Calculated properties

Within HSE06, TlInF3 [I4/mmm] is found to have a theoretical minimum direct band gap of 4.425 eV.